GGA-PBEsol predicts that O substituting for N in Ca3ZnN [Pm-3m] (1 in 8) (remark: doubtful) has a mean density of states in a window of roughly ±0.4 eV centred on E_F of 0.671 states/eV per atom. r²SCAN predicts that La4GeTe3 [Cmmm, orthorhombic] has a mean density of states in a window of roughly ±0.4 eV centred on E_F of 0.450 states/eV per atom. GGA-PBEsol gives V16ON [Cmmm, orthorhombic] a mean density of states in a window of roughly ±0.4 eV centred on E_F of 0.967 states/eV per atom, a G_VRH of 72.15 GPa, a VRH Young's modulus of 194.9 GPa, a highest phonon frequency at q = 0 for the cell used in the calculation of 750.8 cm^-1, a mixing energy relative to V8O and V8N in the P42/mnm structure of -0.344 meV per atom and a ν_VRH of 0.351. revTPSS gives a neutral Mg-on-Ag antisite defect in Mg4RhPd2Ag [R-3m, rhombohedral] (32-atom supercell) a mean density of states in a window of roughly ±0.4 eV centred on E_F of 0.406 states/eV per atom. vdW-DF2 predicts that W2Ni5Pt [P-4m2, tetragonal] (distant pair) (remark: doubtful: the average over energy may be far from the value at the Fermi level itself, and can even change the other way) has a mean density of states in a window of roughly ±0.4 eV centred on E_F of 0.421 states/eV per atom. r2SCAN+rVV10 predicts that the neutral Nb vacancy (next to 12 Nb and 2 V) in Nb7V [I4/mmm, tetragonal] (32-atom supercell) has a mean density of states in a window of roughly ±0.4 eV centred on E_F of 1.345 states/eV per atom. HSE gives Zr4CuC2 [Cmcm, orthorhombic] a mean density of states in a window of roughly ±0.4 eV centred on E_F of 0.436 states/eV per atom. r²SCAN predicts that a sheet of Nb3Se2 (remark: doubtful) has a mean density of states in a window of roughly ±0.4 eV centred on E_F of 0.413 states/eV per atom. vdW-DF-cx gives the neutral As vacancy in Sr2In2Bi2As [C2/m, monoclinic] (28-atom supercell) a mean density of states in a window of roughly ±0.4 eV centred on E_F of 0.393 states/eV per atom. HSEsol predicts that the neutral N vacancy in Ti5Mo3C2N2 [C2, monoclinic] (36-atom supercell) has a mean density of states in a window of roughly ±0.4 eV centred on E_F of 0.450 states/eV per atom. LDA+SOC gives substitutional Ge on the Ga site in Ba3Zn4Ga2 [C2/m, monoclinic] (doped with 25% germanium) a mean density of states in a window of roughly ±0.4 eV centred on E_F of 0.816 states/eV per atom. GGA-PBEsol gives substitutional Ag on the Pd site in MnPd2Ga [P4/mmm, tetragonal] (substituted fraction x = 1/16) a mean density of states in a window of roughly ±0.4 eV centred on E_F of 0.538 states/eV per atom, a degree of spin polarisation around E_F of -59.16 %, a net spin magnetic moment per cell of 33.09 Bohr magnetons and a maximum local spin moment of 3.818 Bohr magnetons.